DFT results

| formula | case | method | remark | energy change from the stoichiometric interface, relative to N2 and O2 at 0 K, uncorrected [eV per N replaced] |
|---|---|---|---|---|
| wurtzite Al0.67Sc0.33N(0001) capacitor with short-circuited Mo(110) electrodes | 8 cation planes thick, ordered alloy with zigzag chains of the rarer cation, bcc Mo strained to fit the film, abrupt single-domain model, with 1 N removed and 1 O added for each outermost cation at its top interface, polarized away from the top interface | r²SCAN+rVV10 | not checked against measurements; includes any change in the interface's reconstruction | -2.32 |